DFT results

Within ωB97M-V//PBE0-D3(BJ), the gas-phase reaction HfF4(NMe3) → HfF4 + NMe3 (remark: not checked against measurements) is found to have a bond dissociation enthalpy at 298 K of 118.1 kJ mol⁻¹, a ΔrG (298 K, 1 bar) of 70 kJ mol⁻¹, a ΔrG (500 K, 1 bar) of 36 kJ mol⁻¹ and a ΔrG (700 K, 1 bar) of 3 kJ mol⁻¹.

Within ωB97M(2)//PBE0-D3(BJ), the gas-phase reaction BF2Cl → BF2 + Cl (remark: not checked against measurements) is found to have a bond dissociation enthalpy at 298 K of 510.0 kJ mol⁻¹.

the gas-phase reaction TaH5 → TaH4 + H was studied in r²SCAN-D4//PBE0-D3(BJ) (remark: not checked against measurements), where its bond dissociation enthalpy at 298 K equals 265.5 kJ mol⁻¹.

Within ωB97M(2)//PBE0-D3(BJ), the gas-phase reaction MoCl6 → MoCl5 + Cl is found to have a bond dissociation enthalpy at 298 K of 128.6 kJ mol⁻¹.

the gas-phase reaction Zr(NMe2)3(OSiH3) → Zr(NMe2)3 + OSiH3 was studied in CCSD(T)//PBE0-D3(BJ) (remark: not checked against measurements), where its bond dissociation enthalpy at 298 K equals 571.3 kJ mol⁻¹.

the gas-phase reaction Re(CF3)(CO)5 → Re(CO)5 + CF3 was studied in r²SCAN-D4//PBE0-D3(BJ), where its bond dissociation enthalpy at 298 K equals 249.9 kJ mol⁻¹.

the gas-phase reaction Zr(vinyl)(NMe2)3 → Zr(NMe2)3 + vinyl was studied in ωB97M-V//PBE0-D3(BJ) (remark: not checked against measurements), where its bond dissociation enthalpy at 298 K equals 351.6 kJ mol⁻¹, its ΔrG (298 K, 1 bar) equals 302 kJ mol⁻¹, its ΔrG (500 K, 1 bar) equals 267 kJ mol⁻¹ and its ΔrG (700 K, 1 bar) equals 232 kJ mol⁻¹.

the gas-phase reaction BBr2 → BBr + Br was studied in ωB97M(2)//PBE0-D3(BJ) (remark: not checked against measurements), where its bond dissociation enthalpy at 298 K equals 271.0 kJ mol⁻¹.